Simulation summary

[DD-r²SCAN] MgO in Fm-3m, vacancy of O, net spin 1 μB at charge +1 and 0 μB at charge 0 (remark: such values missed their lab check): reorganization energy in charge state +1, from the optimized geometry of charge state 0 = 1.27 eV, HR factor, q = +1, starting at the q = 0 geometry = 18, energy of the effective phonon mode at charge +1, 1D configuration coordinate for the +1/0 transition = 64 meV, reorganization energy in charge state 0, from the optimized geometry of charge state +1 = 1.26 eV, HR factor, q = 0, starting at the q = +1 geometry = 18, energy of the effective phonon mode at charge 0, 1D configuration coordinate for the +1/0 transition = 64 meV
[DFT (r2SCAN)] indium arsenide (InAs) in F-43m, pure shear stress on the (111) plane in the [1-10] direction: shear modulus G at small strain = 22.6 GPa
[DFT (r2SCAN)] TiAl3 in I4/mmm, S trapped at a vacancy of Ti, S next to 3 Ti and 9 Al, one Al atom moved from its own site to a site of Ti (remark: not checked against measurements): interstitial S–vacancy binding energy without zero-point correction (positive = attractive) = 2.60 eV, ZPE-corrected binding energy of interstitial sulfur to the vacancy (positive for attraction) = 2.63 eV
[HSE06-D3(BJ)//r²SCAN+rVV10 with a ωB97M-V cluster correction] hydroxylated α-quartz SiO2(0001) (9.7 geminal silanols/nm²), etch step (*O)SiF3 + FNO(g) → *ONO + SiF4(g) (FNO breaking the last Si-O back bond; once the site has reacted with 1 HF), simulation cell of 1.44 nm² (remark: r2SCAN+rVV10 missed its lab check on barriers; a lower path may exist): activation barrier from an intermediate = 1.19 eV, ΔE‡ measured from the separated reactants = 0.96 eV, reverse barrier height measured from the adsorbed product state = 1.04 eV, overall activation energy (maximum energy rise from any state to any later state, desorption included) = 1.19 eV